r²SCAN+rVV10 predicts that the etch step (*O)2SiF2 + CF4(g) → (*O)SiF3 + *OCF3 (CF4 breaking the Si-O back bond; once the site has reacted with 1 HF) on SiO2 (amorphous, OH surface density 4.1/nm²) (Si site with initial bond lengths Si-F 1.57, 1.58 Å and Si-O 1.60, 1.61 Å, breaking the 1.61 Å bond, 1.45 nm² cell) (remark: not checked against measurements; one patch of a glass that a learned potential made; one site of one small amorphous model; the surface is metastable, as it has a lower form) has an E_ads of the reactant (negative if bound) of -0.35 eV, a reaction energy ΔE_r (product relative to isolated reactants) of -0.43 eV and a reaction energy from separated reactants to product at the most favorable site found of -0.58 eV. r²SCAN with semicore states gives an In atom (bonded to 4 O at 2.03 to 2.08 Å) in low-density a-InGaZnO4 (ρ = 5.24 g/cm³) (defect-free, melt-quenched sample 8) (remark: such values missed their lab check, which had only other elements; a learned potential made the glass) a QCC C_Q for In-115 of 287 MHz. DFT-r2SCAN predicts that substitutional C next to substitutional Sn in c-elemental silicon (charge 0, C3v symmetry, local vibrational mode: the highest of 2, 2-fold degenerate) has a kinetic energy distribution (KED) fraction for the C atom in the defect of 0.81, a mode KE fraction on one Si at 1.98 Å from defect C (max. of 3 values) of 0.06, a 2nd largest fractional contribution to the mode kinetic energy among the 3 Si neighbours 1.98 Å away from the C of the defect of 0.06 and a fraction of the mode's kinetic energy on a Si atom 1.98 Å from the defect's C atom (3rd largest fraction among 3 such atoms) of 0.06. DFT-HSE06 gives a Tc-on-Hf substitution in monoclinic hafnium(IV) oxide (#14) (spin magnetic moments of 1 and 0 μB in charge states -2 and -3, respectively) (remark: one charge is never the lowest (negative U); a lower electronic state was found; such values missed their lab check) a ΔE_rel at q = -2, initial geometry q = -3 of 1.44 eV and a ΔE_rel at q = -3, initial geometry q = -2 of 1.34 eV. harmonic transition-state theory on optB88-vdW//rev-vdW-DF2 predicts that ring-opening reaction of cyclo[C(CHC)CCCHCH]* to adsorbed CCHCHC(C)CHC over Ru(0001) (remark: the same calculation in rev-vdW-DF2 missed its lab check on barriers) has a log10 of the forward rate constant in s⁻¹ at 200 °C of 10.9, a log10 of the forward rate constant in s⁻¹ at 300 °C of 11.5, a log10 of the forward rate constant in s⁻¹ at 400 °C of 11.9 and a log10 of the reverse rate coefficient in s⁻¹ at 300 °C of 3.7. r²SCAN+rVV10 predicts that the reaction Ge-O + HF → Ge-F + H-O of one molecule with one Ge-O bond in amorphous GeO2 (at one 1.73 Å bond picked for a low transition state, with the attacked Ge bonded to 4 O, and the leaving O to 2 Ge at an angle of 130° to the bond) (remark: a learned potential made the glass) has a ZPVE contribution to the reactant-complex energy (w.r.t. the infinitely separated molecule and glass) of 0.08 eV. optB88-vdW//r²SCAN+rVV10 predicts that the reaction MoO2Cl2 → MoO2Cl2* (between the inhibitors) at a full inhibitor layer of acetylacetone (enol) (bound by Hacac → C5H7O2* + ½ H2; 2.7 per nm²) on bare W(110) (1.48 nm² cell) (remark: not checked against measurements) has an energy of the adsorbed products relative to the separated reactants of -2.53 eV. rev-vdW-DF2 predicts that the reaction Ir(EtCp)(chd)* + O* → Ir(cyclo[CH2CHCHCHCHCH])(EtCp)* + OH* on Ir(211) (chd: 1,3-cyclohexadiene) (remark: this method missed its lab check; a much lower path may exist) has a reaction barrier referenced to the separately adsorbed reactants of 1.86 eV. r²SCAN+rVV10 gives one tungsten atom on an unsupported hexagonal BN monolayer with a 21.8° tilt boundary of five- and seven-membered rings, with B-B bonds (adsorption site on approach from below) a Bader charge of W of 0.26 e, a Hirshfeld spin population of W, N↑ − N↓ of 5.09 μ_B, a net spin moment of 6 μ_B and a shortest tungsten–boron distance of 2.50 Å. LAK ΔSCF on r²SCAN geometries gives an O atom (neighbours Zn at 1.96 Å (which has 4 O), Zn at 1.98 Å (4 O), Zn at 2.01 Å (4 O), In at 2.20 Å (6 O); 2.57 Å from the defect) at an O vacancy (charge 0; the missing O was bonded to 1 Ga and 3 Zn; nearest metals Ga at 1.4 Å, Zn at 1.7 Å, Zn at 2.0 Å, Zn at 2.2 Å and In at 2.9 Å) in In-Ga-Zn oxide (amorphous, 1:1:2 metal atomic ratio) (remark: not checked against measurements; a learned potential made the glass) an O 1s core-level binding energy shift relative to the O average in the defect-free film of -0.16 eV. transition-state theory on rev-vdW-DF2//r²SCAN+rVV10 gives the reaction H* + H* → H2(g) (recombinative desorption) at neighbouring atoms of two dimers in one row (Si-H and Si-H) on H-covered Si(001)-2×1, with one Ga atom just under the site (2.36 nm² cell) (remark: r2SCAN+rVV10 missed its lab check on barriers) a log₁₀ of the first-order rate constant for barrier crossing at 400 °C, in s⁻¹ of 0.0, a log₁₀ of the first-order rate constant for barrier crossing at 600 °C, in s⁻¹ of 3.1, a log₁₀ of the first-order rate constant for barrier crossing at 800 °C, in s⁻¹ of 5.0 and a log₁₀ of the first-order rate constant for barrier crossing at 1000 °C, in s⁻¹ of 6.3. r²SCAN+rVV10 predicts that Pca2₁ Hf0.5Zr0.5O2 with 3.12% Te on the cation sites (0 GPa, Zr16Hf15TeO64 quasirandom supercell, single configuration) has a mean Bader charge on Te atoms of 2.49 e, a mean Bader charge on Hf atoms of 2.73 e, a mean Bader charge on Zr atoms of 2.69 e and a mean Bader charge on O atoms of -1.35 e.